PBEsol (partly with r2SCAN force constants) + T-matrix and Boltzmann transport run on beta-Si3N4 (P63/m, #176), Zn-on-Si substitution (ZnSi), neutral defect with 2 unpaired electrons, concentration 1 × 10²⁰ cm⁻³, T = 300 K, RTA (remark: the same calculation in r2SCAN missed its lab check; leaves out scattering by the defect's spin or reorientation; may not be converged in the phonon mesh; this method makes the pure crystal's conductivity far too high; the force constants are rough; sensitive to a small gap between the defect's levels) finished: phonon frequency (below which 50% of the heat is carried) = 2.6 THz, phonon mean free path (below which 50% of the heat is carried) = 240 nm
PBEsol (partly with r2SCAN force constants) + T-matrix and Boltzmann transport run on cubic MgO (Fm-3m, #225), Re-on-Mg substitution (ReMg), 300 K, defect conc. 1E20/cm3, q = +2, 3 unpaired e⁻, relaxation-time approx., excl. free-carrier scattering (remark: the same calculation in r2SCAN missed its lab check on dopants that give free carriers; the defect's scattering is probably a little low; leaves out scattering by the defect's spin or reorientation) finished: phonon frequency (below which 50% of the heat is carried) = 6.9 THz, phonon mean free path (below which 50% of the heat is carried) = 19 nm
HSE06 (partly with r2SCAN force constants) + T-matrix and Boltzmann transport run on 4H-SiC, Ir-on-C substitution (IrC), 4H crystal at 300 K with 1E20 cm-3 defects of charge -1, Ir sitting off the k-type C lattice site, carrier-phonon scattering omitted, single-mode relaxation time approximation (remark: the same calculation in r2SCAN missed its lab check on dopants that give free carriers; the defect's scattering is probably a little low; from a small supercell, whose images affect the defect strongly) finished: phonon frequency (below which 50% of the heat is carried) = 4.7 THz, phonon mean free path (below which 50% of the heat is carried) = 110 nm